Crystal  Space group  Method  Density of states within about 0.2 eV of the Fermi energy [states/eV per atom]  Mean Fermi velocity ⟨vF⟩ [10⁵ m/s]
InBAs₂  P3m1, #156  DFT (PBE)  0.168  3.894